{"formula": "tetragonal BaVNiP2(100) surface", "sg": "I-4m2", "case": "3.9 Å film", "xc": "HSE06 hybrid DFT", "calculated band-gap energy [eV]": 0.67}
{"formula": "cubic HfRu2Ge", "sg": "Fm-3m", "case": "Pb_Ge, 1 in 8", "xc": "PET-MAD-S 1.6 (machine-learned potential)", "substitution energy E_sub [eV]": 1.61}
{"formula": "Hf3GaC", "sg": "Cmcm", "xc": "HSE06 hybrid DFT", "electronic DOS in a window of about ±0.4 eV centered on the Fermi energy [states/eV per atom]": 0.406}
{"formula": "tetragonal Y2BiO2", "sg": "I4/mmm", "case": "Hf_Bi, 1 in 5", "xc": "r²SCAN+SOC", "remark": "doubtful: it includes the strain energy of another functional's geometry", "substitution energy E_sub [eV]": 2.90}
{"formula": "tetragonal PdSn4(101) surface", "sg": "P4/nbm", "case": "8.5 Å film", "xc": "HSE06 hybrid DFT", "electronic DOS in a window of about ±0.2 eV centered on the Fermi energy [states/eV per atom]": 0.287}
{"formula": "tetragonal ZnAl2GeN4", "sg": "I-42m", "case": "P_N, 1 in 20", "xc": "DD-PBE0+SOC", "calculated max. energy gap near E_F [eV]": 3.669, "calculated gap between the highest occupied and lowest unoccupied levels [eV]": 3.669}
{"formula": "BaPt2Ga2", "case": "slab model of the (100) surface, about 9 Å thick", "xc": "DFT (PBEsol)", "electronic DOS in a window of about ±0.2 eV centered on the Fermi energy [states/eV per atom]": 0.461}
{"formula": "tetragonal TaRhNiCu", "sg": "I-4m2", "xc": "r2SCAN meta-GGA", "electronic DOS in a window of about ±0.4 eV centered on the Fermi energy [states/eV per atom]": 0.429}